Relaxed structures from a DFT study of these cases:
- a 2-atom Pd cluster on bare cubic TaN(100), distorted
- a single Pd adatom on bare cubic TaN(100), distorted
- a 3-atom Pd cluster on bare cubic TaN(100), distorted
- a 4-atom Pd cluster on bare cubic TaN(100), distorted
- a 5-atom Pd cluster on bare cubic TaN(100), distorted
- a 6-atom Pd cluster on bare cubic TaN(100), distorted

They can include metastable forms and reference structures, such as a clean host or a free molecule. Learned potentials proposed many of the starting structures, and made any amorphous part.

A slab (N48Pd5Ta48, net moment 0.2 μB), relaxed in RPBE with the first 32 atoms held:
101
Lattice="12.4087 0 0 0 12.4087 0 0 0 23.4" pbc="T T F"
N 0 0 2
N 3.102 0 2
N 6.204 0 2
N 9.307 0 2
Ta 1.551 1.551 2
Ta 4.653 1.551 2
Ta 7.755 1.551 2
Ta 10.858 1.551 2
N 0 3.102 2
N 3.102 3.102 2
N 6.204 3.102 2
N 9.307 3.102 2
Ta 1.551 4.653 2
Ta 4.653 4.653 2
Ta 7.755 4.653 2
Ta 10.858 4.653 2
N 0 6.204 2
N 3.102 6.204 2
N 6.204 6.204 2
N 9.307 6.204 2
Ta 1.551 7.755 2
Ta 4.653 7.755 2
Ta 7.755 7.755 2
Ta 10.858 7.755 2
N 0 9.306 2
N 3.102 9.306 2
N 6.204 9.306 2
N 9.307 9.306 2
Ta 1.551 10.858 2
Ta 4.653 10.858 2
Ta 7.755 10.858 2
Ta 10.858 10.858 2
N 10.879 1.447 4.138
N 1.538 1.721 4.134
Ta 12.267 3.134 4.141
N 1.584 10.689 4.146
N 10.839 11.009 4.134
Ta 9.192 0.044 4.15
N 4.661 1.359 4.156
N 7.749 1.697 4.185
Ta 3.266 3.069 4.212
Ta 9.443 3.1 4.153
N 1.603 4.479 4.153
N 7.755 4.514 4.186
N 4.634 4.788 4.152
N 10.836 4.799 4.198
Ta 2.966 6.204 4.222
Ta 9.216 6.211 4.217
N 4.648 7.601 4.164
N 10.909 7.603 4.179
N 1.526 7.904 4.202
N 7.77 7.913 4.184
Ta 3.244 9.292 4.182
Ta 6.097 9.316 4.228
Ta 9.472 9.288 4.196
N 7.806 10.708 4.164
N 4.62 11.022 4.16
Ta 0.131 12.396 4.161
Ta 2.927 0.005 4.277
Ta 6.091 3.076 4.277
Ta 0.103 6.166 4.347
Ta 6.296 6.21 4.28
Ta 6.322 12.407 4.326
Ta 12.306 9.357 4.358
N 9.346 0.037 6.312
N 12.288 0.129 6.293
Ta 4.717 1.55 6.309
N 9.361 3.07 6.303
N 12.375 3.07 6.31
Ta 1.517 4.744 6.309
Ta 4.747 4.731 6.317
Ta 7.65 4.767 6.333
Ta 4.752 7.688 6.324
Ta 7.664 7.679 6.334
Ta 10.904 7.78 6.331
Ta 4.713 10.897 6.307
Ta 7.665 10.922 6.309
Ta 1.543 1.484 6.405
Ta 1.495 7.723 6.351
Ta 10.918 10.857 6.424
Ta 7.718 1.46 6.471
N 3.116 3.127 6.486
Ta 10.95 4.687 6.481
N 3.122 9.312 6.453
N 9.289 9.309 6.48
Ta 1.462 10.921 6.531
N 3.109 6.228 6.62
N 9.3 6.211 6.585
N 3.142 12.405 6.569
N 6.235 3.12 6.663
N 0.023 9.269 6.727
N 6.215 9.303 6.683
N 6.16 0 6.844
N 12.406 6.242 6.827
N 6.195 6.216 7.021
Ta 10.832 1.6 7.113
Pd 8.913 1.494 8.942
Pd 0.465 1.626 8.885
Pd 10.903 3.54 8.946
Pd 10.875 11.984 8.898
Pd 1.099 11.423 8.992

A slab (N48Pd5Ta48), relaxed in r2SCAN+rVV10 with the first 32 atoms held:
101
Lattice="12.4087 0 0 0 12.4087 0 0 0 23.4" pbc="T T F"
N 0 0 2
N 3.102 0 2
N 6.204 0 2
N 9.307 0 2
Ta 1.551 1.551 2
Ta 4.653 1.551 2
Ta 7.755 1.551 2
Ta 10.858 1.551 2
N 0 3.102 2
N 3.102 3.102 2
N 6.204 3.102 2
N 9.307 3.102 2
Ta 1.551 4.653 2
Ta 4.653 4.653 2
Ta 7.755 4.653 2
Ta 10.858 4.653 2
N 0 6.204 2
N 3.102 6.204 2
N 6.204 6.204 2
N 9.307 6.204 2
Ta 1.551 7.755 2
Ta 4.653 7.755 2
Ta 7.755 7.755 2
Ta 10.858 7.755 2
N 0 9.306 2
N 3.102 9.306 2
N 6.204 9.306 2
N 9.307 9.306 2
Ta 1.551 10.858 2
Ta 4.653 10.858 2
Ta 7.755 10.858 2
Ta 10.858 10.858 2
Ta 9.166 0.011 4.115
N 4.632 1.352 4.111
N 10.863 1.401 4.15
N 1.621 1.741 4.097
N 7.762 1.719 4.136
Ta 3.333 3.107 4.145
Ta 9.488 3.105 4.071
N 1.623 4.476 4.111
N 7.759 4.496 4.135
N 4.633 4.863 4.098
Ta 2.901 6.229 4.149
Ta 9.167 6.201 4.115
N 4.633 7.576 4.13
N 7.766 7.929 4.136
N 1.569 7.954 4.103
Ta 3.3 9.315 4.133
Ta 9.452 9.312 4.115
N 1.57 10.672 4.121
N 10.857 11.039 4.15
N 4.636 11.053 4.107
Ta 2.901 12.398 4.15
Ta 0.145 0.027 4.215
Ta 6.072 3.105 4.174
Ta 12.337 3.107 4.24
N 10.86 4.813 4.153
Ta 0.139 6.185 4.219
N 10.855 7.586 4.169
Ta 6.064 9.311 4.218
N 7.768 10.697 4.155
Ta 6.329 0.01 4.277
Ta 6.324 6.204 4.275
Ta 12.298 9.309 4.255
N 9.289 3.105 6.133
Ta 4.737 1.498 6.22
Ta 1.459 1.604 6.223
Ta 1.462 4.598 6.23
Ta 4.74 4.698 6.213
Ta 4.748 7.736 6.221
Ta 1.464 7.776 6.21
Ta 10.983 10.748 6.245
Ta 1.466 10.826 6.221
Ta 4.751 10.865 6.206
Ta 7.668 1.471 6.327
Ta 7.67 4.733 6.329
Ta 7.658 7.648 6.251
Ta 10.98 7.86 6.256
Ta 7.66 10.958 6.258
Ta 10.967 1.664 6.353
N 3.142 3.102 6.376
Ta 10.969 4.537 6.358
N 3.071 6.207 6.378
N 9.327 6.247 6.382
N 3.139 9.305 6.391
N 9.322 9.307 6.369
N 3.068 12.405 6.373
N 9.331 12.367 6.376
N 6.15 3.101 6.526
N 12.387 6.205 6.562
N 6.247 9.305 6.572
N 12.389 12.405 6.555
N 6.136 12.387 6.745
N 6.138 6.22 6.753
N 0.074 9.303 6.801
N 0.134 3.101 6.934
Pd 9.272 1.082 8.379
Pd 7.215 3.102 8.412
Pd 9.276 5.118 8.384
Pd 11.228 3.096 8.617
Pd 9.14 3.098 10.137

A slab (N48Pd5Ta48), relaxed in RPBE with the first 32 atoms held:
101
Lattice="12.4087 0 0 0 12.4087 0 0 0 23.4" pbc="T T F"
N 0 0 2
N 3.102 0 2
N 6.204 0 2
N 9.307 0 2
Ta 1.551 1.551 2
Ta 4.653 1.551 2
Ta 7.755 1.551 2
Ta 10.858 1.551 2
N 0 3.102 2
N 3.102 3.102 2
N 6.204 3.102 2
N 9.307 3.102 2
Ta 1.551 4.653 2
Ta 4.653 4.653 2
Ta 7.755 4.653 2
Ta 10.858 4.653 2
N 0 6.204 2
N 3.102 6.204 2
N 6.204 6.204 2
N 9.307 6.204 2
Ta 1.551 7.755 2
Ta 4.653 7.755 2
Ta 7.755 7.755 2
Ta 10.858 7.755 2
N 0 9.306 2
N 3.102 9.306 2
N 6.204 9.306 2
N 9.307 9.306 2
Ta 1.551 10.858 2
Ta 4.653 10.858 2
Ta 7.755 10.858 2
Ta 10.858 10.858 2
N 4.647 1.365 4.146
N 1.606 1.716 4.147
Ta 9.457 3.103 4.122
N 1.607 4.489 4.149
N 4.646 4.838 4.147
Ta 9.182 0.002 4.159
N 10.853 1.413 4.199
N 7.764 1.694 4.197
Ta 3.298 3.101 4.196
Ta 6.097 3.101 4.221
N 7.763 4.506 4.194
N 10.854 4.792 4.199
Ta 2.937 6.218 4.193
Ta 9.181 6.197 4.16
N 4.652 7.585 4.161
N 10.855 7.598 4.193
N 1.559 7.919 4.154
N 7.761 7.902 4.179
Ta 3.263 9.306 4.175
Ta 9.427 9.308 4.173
N 1.559 10.695 4.156
N 7.757 10.709 4.18
N 4.652 11.027 4.162
N 10.857 11.015 4.195
Ta 2.938 12.396 4.192
Ta 0.115 0.028 4.27
Ta 6.321 0.01 4.334
Ta 12.338 3.103 4.28
Ta 0.115 6.177 4.27
Ta 6.321 6.192 4.331
Ta 6.086 9.305 4.275
Ta 12.313 9.307 4.281
N 9.287 3.103 6.229
Ta 4.73 1.518 6.306
Ta 1.474 1.609 6.314
Ta 1.472 4.595 6.317
Ta 4.731 4.685 6.305
Ta 4.736 7.747 6.306
Ta 7.677 7.682 6.339
Ta 1.467 7.811 6.308
Ta 10.978 7.855 6.338
Ta 1.468 10.804 6.308
Ta 10.978 10.758 6.338
Ta 4.739 10.865 6.306
Ta 7.678 10.929 6.34
Ta 7.692 1.482 6.455
Ta 10.958 1.652 6.464
N 3.144 3.103 6.492
Ta 10.957 4.553 6.463
Ta 7.689 4.723 6.453
N 3.071 6.209 6.462
N 9.342 6.245 6.46
N 3.136 9.307 6.508
N 9.312 9.307 6.48
N 3.073 12.405 6.461
N 9.342 12.368 6.46
N 6.16 3.102 6.672
N 12.405 6.212 6.66
N 6.232 9.305 6.716
N 12.406 12.403 6.661
N 6.147 6.228 6.835
N 6.15 12.386 6.836
N 0.051 9.307 6.974
N 0.133 3.102 7.065
Pd 9.262 1.049 8.592
Pd 7.213 3.103 8.611
Pd 9.26 5.166 8.587
Pd 11.243 3.105 8.783
Pd 9.159 3.112 10.407

A slab (N48Pd6Ta48), relaxed in PBEsol with the first 32 atoms held:
102
Lattice="12.4087 0 0 0 12.4087 0 0 0 23.4" pbc="T T F"
N 0 0 2
N 3.102 0 2
N 6.204 0 2
N 9.307 0 2
Ta 1.551 1.551 2
Ta 4.653 1.551 2
Ta 7.755 1.551 2
Ta 10.858 1.551 2
N 0 3.102 2
N 3.102 3.102 2
N 6.204 3.102 2
N 9.307 3.102 2
Ta 1.551 4.653 2
Ta 4.653 4.653 2
Ta 7.755 4.653 2
Ta 10.858 4.653 2
N 0 6.204 2
N 3.102 6.204 2
N 6.204 6.204 2
N 9.307 6.204 2
Ta 1.551 7.755 2
Ta 4.653 7.755 2
Ta 7.755 7.755 2
Ta 10.858 7.755 2
N 0 9.306 2
N 3.102 9.306 2
N 6.204 9.306 2
N 9.307 9.306 2
Ta 1.551 10.858 2
Ta 4.653 10.858 2
Ta 7.755 10.858 2
Ta 10.858 10.858 2
N 4.679 1.381 4.137
N 10.867 1.376 4.119
N 1.53 1.722 4.113
N 7.755 1.71 4.093
Ta 6.069 3.107 4.092
Ta 9.444 3.095 4.119
N 1.55 4.463 4.107
N 7.771 4.526 4.095
N 4.665 4.805 4.122
N 10.85 4.823 4.078
Ta 6.382 6.208 4.099
Ta 9.162 6.22 4.13
N 4.647 7.581 4.109
N 10.895 7.583 4.11
N 1.541 7.906 4.123
N 7.746 7.918 4.125
N 1.554 10.695 4.116
N 7.761 10.686 4.114
N 4.665 11.025 4.111
N 10.845 11.019 4.115
Ta 2.99 0.019 4.193
Ta 9.168 0.017 4.199
Ta 3.249 3.087 4.231
Ta 12.242 3.101 4.169
Ta 0.152 6.184 4.164
Ta 2.982 6.178 4.204
Ta 3.227 9.302 4.196
Ta 6.075 9.295 4.166
Ta 9.41 9.283 4.233
Ta 12.272 9.311 4.167
Ta 0.137 12.406 4.153
Ta 6.376 12.407 4.162
Ta 1.637 1.529 6.206
N 6.268 3.232 6.169
N 9.147 3.242 6.192
Ta 1.606 4.666 6.208
N 6.2 6.218 6.213
Ta 1.612 7.753 6.212
Ta 4.59 7.82 6.204
Ta 10.832 7.824 6.201
Ta 4.606 10.798 6.205
Ta 7.814 10.842 6.22
Ta 10.83 10.774 6.212
Ta 1.614 10.86 6.208
Ta 4.64 1.603 6.326
Ta 7.717 1.607 6.32
Ta 10.793 1.625 6.347
Ta 4.603 4.604 6.331
Ta 10.824 4.577 6.277
N 9.322 6.16 6.331
Ta 7.811 7.773 6.343
N 0.004 0.011 6.41
N 0.08 3.071 6.415
N 0.015 6.209 6.427
N 6.202 12.332 6.375
N 0.027 9.303 6.48
N 6.196 9.298 6.471
N 9.335 12.345 6.518
N 3.071 3.095 6.609
N 3.124 6.217 6.551
N 3.072 9.313 6.64
N 9.313 9.309 6.65
N 3.151 12.397 6.559
Ta 7.711 4.75 6.874
Pd 9.081 1.311 8.461
Pd 6.312 1.957 8.512
Pd 10.969 3.28 8.502
Pd 5.795 4.549 8.71
Pd 7.634 6.514 8.762
Pd 8.43 3.829 9.031

A slab (N48Pd6Ta48), relaxed in PBEsol with the first 32 atoms held:
102
Lattice="12.4087 0 0 0 12.4087 0 0 0 23.4" pbc="T T F"
N 0 0 2
N 3.102 0 2
N 6.204 0 2
N 9.307 0 2
Ta 1.551 1.551 2
Ta 4.653 1.551 2
Ta 7.755 1.551 2
Ta 10.858 1.551 2
N 0 3.102 2
N 3.102 3.102 2
N 6.204 3.102 2
N 9.307 3.102 2
Ta 1.551 4.653 2
Ta 4.653 4.653 2
Ta 7.755 4.653 2
Ta 10.858 4.653 2
N 0 6.204 2
N 3.102 6.204 2
N 6.204 6.204 2
N 9.307 6.204 2
Ta 1.551 7.755 2
Ta 4.653 7.755 2
Ta 7.755 7.755 2
Ta 10.858 7.755 2
N 0 9.306 2
N 3.102 9.306 2
N 6.204 9.306 2
N 9.307 9.306 2
Ta 1.551 10.858 2
Ta 4.653 10.858 2
Ta 7.755 10.858 2
Ta 10.858 10.858 2
Ta 9.138 0.002 4.143
N 4.643 1.373 4.116
N 10.828 1.391 4.143
N 1.569 1.726 4.115
N 7.758 1.713 4.119
Ta 3.278 3.097 4.146
Ta 6.058 3.097 4.115
Ta 9.427 3.109 4.114
N 1.563 4.47 4.115
N 7.747 4.526 4.106
N 4.661 4.817 4.123
N 10.845 4.816 4.114
Ta 6.366 6.214 4.096
Ta 9.135 6.212 4.107
N 4.631 7.589 4.104
N 10.863 7.581 4.11
N 1.564 7.908 4.12
N 7.759 7.918 4.126
N 1.544 10.698 4.122
N 7.751 10.688 4.114
N 4.663 11.025 4.111
N 10.845 11.021 4.11
Ta 2.955 12.406 4.147
Ta 0.106 0.023 4.199
Ta 6.349 0.02 4.206
Ta 12.27 3.096 4.221
Ta 0.126 6.19 4.202
Ta 2.964 6.187 4.171
Ta 3.239 9.311 4.165
Ta 6.094 9.288 4.233
Ta 9.437 9.294 4.163
Ta 12.286 9.301 4.197
Ta 1.47 1.505 6.207
N 9.268 3.226 6.225
N 6.342 3.258 6.184
Ta 10.916 4.599 6.235
Ta 1.479 4.678 6.212
N 6.195 6.212 6.244
Ta 1.494 7.74 6.216
Ta 4.667 7.839 6.204
Ta 10.921 7.81 6.204
Ta 4.678 10.806 6.205
Ta 10.913 10.786 6.207
Ta 1.483 10.853 6.212
Ta 7.702 10.857 6.213
Ta 4.814 1.609 6.332
Ta 10.904 1.581 6.306
N 9.307 6.18 6.258
Ta 7.702 7.794 6.339
N 3.1 0.006 6.396
Ta 7.757 1.588 6.382
N 3.014 3.084 6.358
Ta 4.7 4.649 6.372
N 3.087 6.215 6.439
N 9.31 12.327 6.367
N 3.073 9.32 6.485
N 9.315 9.305 6.476
N 6.189 12.371 6.499
N 0.033 3.093 6.61
N 12.373 6.219 6.583
N 0.029 9.297 6.647
N 6.193 9.322 6.626
N 12.363 12.379 6.576
Ta 7.784 4.749 6.87
Pd 4.025 3.091 8.36
Pd 9.294 1.532 8.491
Pd 6.624 2.223 8.632
Pd 7.844 6.668 8.732
Pd 5.976 4.829 8.781
Pd 8.698 4.054 9.005

A slab (N48Pd6Ta48), relaxed in PBEsol with the first 32 atoms held:
102
Lattice="12.4087 0 0 0 12.4087 0 0 0 23.4" pbc="T T F"
N 0 0 2
N 3.102 0 2
N 6.204 0 2
N 9.307 0 2
Ta 1.551 1.551 2
Ta 4.653 1.551 2
Ta 7.755 1.551 2
Ta 10.858 1.551 2
N 0 3.102 2
N 3.102 3.102 2
N 6.204 3.102 2
N 9.307 3.102 2
Ta 1.551 4.653 2
Ta 4.653 4.653 2
Ta 7.755 4.653 2
Ta 10.858 4.653 2
N 0 6.204 2
N 3.102 6.204 2
N 6.204 6.204 2
N 9.307 6.204 2
Ta 1.551 7.755 2
Ta 4.653 7.755 2
Ta 7.755 7.755 2
Ta 10.858 7.755 2
N 0 9.306 2
N 3.102 9.306 2
N 6.204 9.306 2
N 9.307 9.306 2
Ta 1.551 10.858 2
Ta 4.653 10.858 2
Ta 7.755 10.858 2
Ta 10.858 10.858 2
Ta 9.165 0.004 4.146
N 4.638 1.383 4.116
N 10.87 1.387 4.125
N 1.541 1.716 4.121
N 7.755 1.718 4.114
N 1.562 4.481 4.121
N 7.768 4.499 4.118
N 4.665 4.823 4.114
N 10.824 4.824 4.106
Ta 0.164 6.178 4.103
Ta 2.933 6.193 4.101
N 4.652 7.591 4.118
N 10.869 7.578 4.098
N 1.538 7.871 4.12
N 7.752 7.942 4.104
Ta 3.243 9.285 4.099
Ta 12.262 9.305 4.111
N 1.557 10.686 4.082
N 7.773 10.683 4.11
N 4.625 11.014 4.125
N 10.84 11.027 4.108
Ta 3.229 3.112 4.177
Ta 6.079 3.107 4.21
Ta 9.453 3.1 4.169
Ta 12.3 3.122 4.244
Ta 6.33 6.225 4.209
Ta 9.159 6.224 4.167
Ta 6.053 9.317 4.239
Ta 9.476 9.304 4.186
Ta 0.128 12.374 4.224
Ta 2.938 12.398 4.158
Ta 6.316 12.387 4.186
Ta 1.496 1.549 6.211
Ta 7.689 1.549 6.2
Ta 4.706 1.595 6.211
Ta 10.902 1.597 6.222
Ta 4.72 4.572 6.21
Ta 7.699 4.632 6.209
Ta 10.876 4.573 6.204
N 0.012 6.227 6.246
N 3.081 6.211 6.223
Ta 7.718 7.721 6.194
N 0.109 9.202 6.189
N 3.028 9.222 6.174
Ta 7.706 10.854 6.206
Ta 1.495 4.635 6.337
Ta 4.692 7.827 6.319
Ta 10.864 7.839 6.295
Ta 1.521 10.862 6.29
N 3.1 0.03 6.385
N 9.297 6.179 6.435
N 9.26 9.308 6.435
Ta 4.693 10.786 6.38
Ta 10.924 10.793 6.38
N 9.296 12.407 6.404
N 12.386 0.028 6.521
N 3.112 3.09 6.479
N 9.291 3.082 6.487
N 6.182 6.186 6.545
N 6.181 12.402 6.54
N 0.001 3.087 6.63
N 6.278 9.289 6.58
N 6.229 3.088 6.65
Ta 1.563 7.715 6.891
Pd 1.571 5.789 8.733
Pd 3.404 7.744 8.711
Pd 12.097 7.676 8.701
Pd 1.499 9.733 8.68
Pd 4.069 10.275 8.745
Pd 11.32 10.179 8.758

A slab (N48Pd6Ta48), relaxed in PBEsol with the first 32 atoms held:
102
Lattice="12.4087 0 0 0 12.4087 0 0 0 23.4" pbc="T T F"
N 0 0 2
N 3.102 0 2
N 6.204 0 2
N 9.307 0 2
Ta 1.551 1.551 2
Ta 4.653 1.551 2
Ta 7.755 1.551 2
Ta 10.858 1.551 2
N 0 3.102 2
N 3.102 3.102 2
N 6.204 3.102 2
N 9.307 3.102 2
Ta 1.551 4.653 2
Ta 4.653 4.653 2
Ta 7.755 4.653 2
Ta 10.858 4.653 2
N 0 6.204 2
N 3.102 6.204 2
N 6.204 6.204 2
N 9.307 6.204 2
Ta 1.551 7.755 2
Ta 4.653 7.755 2
Ta 7.755 7.755 2
Ta 10.858 7.755 2
N 0 9.306 2
N 3.102 9.306 2
N 6.204 9.306 2
N 9.307 9.306 2
Ta 1.551 10.858 2
Ta 4.653 10.858 2
Ta 7.755 10.858 2
Ta 10.858 10.858 2
Ta 0.172 0.01 4.096
Ta 2.946 0.028 4.103
N 4.693 1.384 4.11
N 10.853 1.385 4.113
N 1.545 1.721 4.136
N 7.737 1.697 4.119
N 1.575 4.492 4.128
N 7.761 4.484 4.12
N 4.636 4.819 4.127
N 10.87 4.813 4.115
Ta 0.173 6.204 4.138
Ta 6.351 6.193 4.137
N 4.673 7.578 4.101
N 10.891 7.597 4.136
N 1.554 7.916 4.118
N 7.736 7.927 4.104
Ta 3.253 9.302 4.115
Ta 12.29 9.319 4.095
N 1.572 10.741 4.109
N 7.757 10.669 4.111
N 4.638 11.028 4.12
N 10.873 11.011 4.121
Ta 6.055 3.106 4.156
Ta 9.429 3.092 4.218
Ta 12.29 3.094 4.165
Ta 9.2 6.226 4.193
Ta 6.036 9.312 4.151
Ta 9.452 9.304 4.242
Ta 6.353 12.379 4.157
Ta 9.193 12.384 4.218
Ta 3.214 3.08 4.258
Ta 2.97 6.241 4.256
N 3.08 0 6.248
Ta 7.831 1.55 6.21
Ta 4.608 1.625 6.214
Ta 10.794 1.621 6.213
Ta 4.603 4.614 6.223
Ta 7.832 4.648 6.205
Ta 10.795 4.593 6.211
Ta 1.623 4.682 6.228
Ta 7.832 7.745 6.2
N 0.069 9.414 6.17
N 2.98 9.432 6.187
Ta 7.846 10.883 6.205
N 0.004 12.403 6.21
Ta 1.591 1.609 6.342
Ta 4.556 7.796 6.307
Ta 10.801 7.811 6.315
Ta 10.819 10.794 6.324
N 6.229 0.003 6.406
N 0 6.142 6.358
N 6.221 6.211 6.387
Ta 1.543 7.787 6.38
N 6.283 9.3 6.359
Ta 4.66 10.758 6.379
N 6.216 3.114 6.455
N 12.397 3.125 6.466
N 9.352 0.018 6.575
N 3.1 3.122 6.649
N 3.127 6.198 6.584
N 9.342 6.196 6.558
N 9.261 9.305 6.629
N 9.274 3.105 6.664
Ta 1.534 10.944 6.875
Pd 12.108 7.887 8.531
Pd 4.709 9.064 8.549
Pd 1.233 0.449 8.697
Pd 2.057 9.073 8.694
Pd 12.164 10.563 8.716
Pd 3.438 11.396 8.652

A slab (N48Pd6Ta48), relaxed in PBEsol with the first 32 atoms held:
102
Lattice="12.4087 0 0 0 12.4087 0 0 0 23.4" pbc="T T F"
N 0 0 2
N 3.102 0 2
N 6.204 0 2
N 9.307 0 2
Ta 1.551 1.551 2
Ta 4.653 1.551 2
Ta 7.755 1.551 2
Ta 10.858 1.551 2
N 0 3.102 2
N 3.102 3.102 2
N 6.204 3.102 2
N 9.307 3.102 2
Ta 1.551 4.653 2
Ta 4.653 4.653 2
Ta 7.755 4.653 2
Ta 10.858 4.653 2
N 0 6.204 2
N 3.102 6.204 2
N 6.204 6.204 2
N 9.307 6.204 2
Ta 1.551 7.755 2
Ta 4.653 7.755 2
Ta 7.755 7.755 2
Ta 10.858 7.755 2
N 0 9.306 2
N 3.102 9.306 2
N 6.204 9.306 2
N 9.307 9.306 2
Ta 1.551 10.858 2
Ta 4.653 10.858 2
Ta 7.755 10.858 2
Ta 10.858 10.858 2
Ta 9.159 0.002 4.125
N 4.639 1.387 4.118
N 10.861 1.388 4.122
N 1.559 1.729 4.126
N 7.759 1.719 4.116
Ta 3.26 3.116 4.118
Ta 9.453 3.102 4.145
N 1.558 4.492 4.117
N 7.753 4.48 4.102
N 4.651 4.822 4.126
N 10.831 4.831 4.105
Ta 2.921 6.203 4.08
Ta 9.132 6.209 4.128
N 4.65 7.598 4.14
N 10.838 7.585 4.108
N 1.561 7.913 4.117
N 7.749 7.934 4.107
Ta 3.279 9.309 4.066
Ta 9.456 9.311 4.146
N 1.556 10.687 4.127
N 7.767 10.693 4.122
N 4.646 11.03 4.136
N 10.861 11.021 4.126
Ta 2.942 12.407 4.128
Ta 6.073 3.108 4.224
Ta 12.298 3.128 4.224
Ta 0.12 6.21 4.184
Ta 6.307 6.214 4.193
Ta 12.318 9.293 4.248
Ta 0.136 12.402 4.228
Ta 6.316 12.398 4.218
Ta 6.071 9.309 4.255
N 3.122 6.21 6.139
Ta 1.454 1.506 6.216
Ta 4.751 1.629 6.222
Ta 7.698 1.55 6.201
Ta 10.921 1.566 6.21
Ta 10.905 4.583 6.203
Ta 7.715 4.652 6.198
Ta 7.708 7.769 6.207
Ta 10.892 7.81 6.206
N 3.072 9.259 6.16
Ta 10.924 10.814 6.217
Ta 7.683 10.868 6.212
N 3.102 0.078 6.326
Ta 4.749 4.621 6.298
Ta 1.487 4.664 6.289
Ta 1.518 7.73 6.338
Ta 4.686 10.803 6.321
Ta 1.517 10.881 6.305
N 3.091 3.051 6.371
N 9.316 3.079 6.433
N 9.29 6.213 6.382
Ta 4.682 7.833 6.356
N 9.313 9.326 6.44
N 9.291 12.403 6.393
N 6.177 0.004 6.565
N 0.004 3.082 6.595
N 6.278 3.101 6.615
N 6.278 6.211 6.608
N 12.281 6.193 6.585
N 0.023 9.307 6.587
N 6.254 9.323 6.627
N 12.362 12.393 6.607
Pd 3.108 4.042 8.306
Pd 1.083 6.16 8.421
Pd 5.079 6.188 8.412
Pd 3.107 10.691 8.451
Pd 3.082 8.117 8.563
Pd 3.079 5.946 10.059

A slab (N48Pd6Ta48), relaxed in PBEsol with the first 32 atoms held:
102
Lattice="12.4087 0 0 0 12.4087 0 0 0 23.4" pbc="T T F"
N 0 0 2
N 3.102 0 2
N 6.204 0 2
N 9.307 0 2
Ta 1.551 1.551 2
Ta 4.653 1.551 2
Ta 7.755 1.551 2
Ta 10.858 1.551 2
N 0 3.102 2
N 3.102 3.102 2
N 6.204 3.102 2
N 9.307 3.102 2
Ta 1.551 4.653 2
Ta 4.653 4.653 2
Ta 7.755 4.653 2
Ta 10.858 4.653 2
N 0 6.204 2
N 3.102 6.204 2
N 6.204 6.204 2
N 9.307 6.204 2
Ta 1.551 7.755 2
Ta 4.653 7.755 2
Ta 7.755 7.755 2
Ta 10.858 7.755 2
N 0 9.306 2
N 3.102 9.306 2
N 6.204 9.306 2
N 9.307 9.306 2
Ta 1.551 10.858 2
Ta 4.653 10.858 2
Ta 7.755 10.858 2
Ta 10.858 10.858 2
N 4.647 1.371 4.114
N 10.858 1.386 4.114
N 1.569 1.716 4.106
N 7.743 1.712 4.122
Ta 3.262 3.106 4.145
Ta 9.442 3.104 4.138
N 1.585 4.496 4.136
N 7.749 4.487 4.108
N 4.639 4.823 4.131
N 10.836 4.832 4.113
Ta 2.947 6.228 4.085
N 10.856 7.571 4.099
N 1.548 7.916 4.128
N 7.743 7.928 4.091
Ta 3.269 9.31 4.085
Ta 6.04 9.311 4.071
N 1.536 10.686 4.139
N 7.772 10.687 4.117
N 4.648 11.024 4.142
N 10.854 11.025 4.111
Ta 2.947 12.388 4.149
Ta 9.151 0.003 4.151
Ta 6.071 3.108 4.219
Ta 12.293 3.119 4.186
Ta 0.133 6.198 4.211
Ta 6.311 6.217 4.161
Ta 9.146 6.207 4.183
N 4.651 7.626 4.197
Ta 9.457 9.303 4.161
Ta 12.292 9.303 4.201
Ta 0.142 12.391 4.231
Ta 6.328 12.388 4.229
Ta 1.468 1.519 6.203
Ta 4.723 1.642 6.21
Ta 7.714 1.554 6.213
Ta 10.917 1.554 6.206
Ta 7.736 4.633 6.205
Ta 10.881 4.622 6.204
N 3.164 6.202 6.196
Ta 7.753 7.666 6.229
Ta 10.844 7.757 6.195
N 3.116 9.258 6.169
N 6.221 9.261 6.224
Ta 10.887 10.848 6.206
Ta 7.72 10.92 6.238
Ta 4.753 4.623 6.269
Ta 1.445 4.664 6.261
Ta 1.437 7.679 6.312
Ta 4.696 10.9 6.344
N 3.102 0.089 6.402
N 3.096 3.12 6.388
N 9.296 9.32 6.428
Ta 1.545 10.873 6.356
N 9.299 0.015 6.46
N 6.188 0.057 6.542
N 9.326 3.076 6.463
N 6.222 6.21 6.456
N 9.307 6.162 6.493
N 12.303 6.185 6.548
N 0.001 3.101 6.602
N 6.264 3.101 6.627
N 12.342 9.297 6.57
N 12.38 12.395 6.603
Ta 4.572 7.865 6.721
Pd 2.793 6.293 8.248
Pd 6.032 9.569 8.313
Pd 1.336 9.129 8.457
Pd 3.341 11.02 8.496
Pd 5.625 6.608 8.593
Pd 3.803 8.516 9.169
